Q: What does SCAN give for tetragonal Hf2ZnIn (No. 123) (remark: doubtful: it includes the strain energy of another functional's geometry)?
A: The formation enthalpy is -0.28 eV atom⁻¹.

Q: What does hybrid DFT (HSE06) give for Rb2LiTlI4 (P2/m) (remark: doubtful: two programs disagree under PBEsol)?
A: The lowest optical-branch frequency at the BZ center (negative for an imaginary mode) is -121.0 cm-1.